Calculated properties

At the vdW-DF2 level, Ba2CdF6 [I4/mmm] (with the lattice vectors of Ba2MgF6) shows a calculated E_g (direct) of 5.005 eV. At the OFR2 level, Sn4GeS4Se6 [P3m1] shows a calculated E_g (direct) of 0.576 eV.